Within DFT (PBE), Al₉Co₂ [#14] (on the lattice of Ir2Al9) is found to have an average distance from each atom to its closest neighbor of 2.498 Å and a mean Co-site bond distance (CN = 9) of 2.528 Å. CrO₆W [#90] (on the lattice of WMoO6) was studied in DFT (PBEsol) (remark: doubtful), where its average distance from each atom to its closest neighbor equals 1.773 Å and its mean Cr-site bond distance (CN = 5) equals 1.810 Å. AgCsO [#63] was studied in DFT (PBEsol), where its average distance from each atom to its closest neighbor equals 2.340 Å, its cell parameter a equals 5.713 Å, its cell parameter along the c axis equals 5.511 Å and its mean Ag-site bond distance (CN = 2) equals 2.035 Å. Within DFT (PBE), BaTiO₃ (barium titanate) [#38] (+3% uniaxial strain along [010], other dimensions held) is found to have an average distance from each atom to its closest neighbor of 2.060 Å, a d_min(Ba–first shell) of 2.766 Å and a maximum first-shell bond length around barium of 3.093 Å. Within rev-vdW-DF2, hexagonal Ge2Sb2Te5 [P-3m1] (+3.6% shear strain between [11-20] and [0001]) is found to have an average distance from each atom to its closest neighbor of 2.978 Å, a d_min(Sb–first shell) of 2.995 Å and a maximum first-shell bond length around antimony of 3.199 Å. InBeN [P21/c] (on the lattice of LiBeN) was studied in DFT (PBEsol), where its average distance from each atom to its closest neighbor equals 1.723 Å and its mean In-site bond distance (CN = 11) equals 2.436 Å. ScAs [Fm-3m] (on the lattice of ScSb) was studied in DFT (PBE), where its average distance from each atom to its closest neighbor equals 2.946 Å and its mean As-site bond distance (CN = 6) equals 2.946 Å. Within DFT (PBE), Ga₆N₅P [#8] (+3% biaxial strain in the (001) plane, other dimensions held) is found to have an average distance from each atom to its closest neighbor of 2.038 Å, a d_min(N–first shell) of 1.995 Å and a maximum first-shell bond length around nitrogen of 2.097 Å. An ultrathin sheet of AlGaIn₄S₆ (on the lattice of In4AlGaSe6) was studied in DFT (PBEsol), where its average distance from each atom to its closest neighbor equals 2.441 Å, its thickness between the outermost atoms equals 5.004 Å and its mean S-site bond distance (CN = 3) equals 2.496 Å. Ge2SiN4 [Cc] (-1.5% biaxial strain in the (001) plane, other dimensions held) was studied in DFT (PBEsol), where its average distance from each atom to its closest neighbor equals 1.775 Å, its d_min(Si–first shell) equals 1.733 Å and its maximum first-shell bond length around silicon equals 1.765 Å. PbSSeSn [#25] (+4.5% shear strain between [010] and [100]) was studied in DFT (PBEsol), where its average distance from each atom to its closest neighbor equals 2.860 Å, its d_min(S–first shell) equals 2.753 Å and its maximum first-shell bond length around sulfur equals 3.254 Å. NbWRu2O8 [P2/m] (+1.6% biaxial strain in the (100) plane, other dimensions held) was studied in DFT (PBE), where its average distance from each atom to its closest neighbor equals 2.005 Å, its d_min(Nb–first shell) equals 2.009 Å and its maximum first-shell bond length around niobium equals 2.036 Å.